DFT results

Within r²SCAN+rVV10 shifted to the HSE06 gap, Rb2VSe5 in No. 5 is found to have a theoretical excess of the optical onset over the energy gap of 0.13 eV, an energy at which direct absorption first reaches 10 per micrometre of 1.59 eV and a theoretical maximum power conversion efficiency of a 0.5 μm thick solar cell from direct absorption of 29.3 %.
NbTeI3 in P2/c was studied in r²SCAN+rVV10, where its electron band mass equals 1.60 m0.
Rb3La3NpSe8 in No. 166 was studied in HSE06, where its theoretical bandgap equals 2.53 eV.
Within r²SCAN, TiMo2Ga in No. 40 is found to have a mean Ti Bader volume of 10.3 Å³, a mean Mo Bader volume of 17.5 Å³ and a mean Ga Bader volume of 15.8 Å³.